[rev-vdW-DF2] monoclinic Ta3Cs2I6Cl3 [C2/m] (remark: the crystal is unstable): energy to give off solid I = 0.43 eV per I atom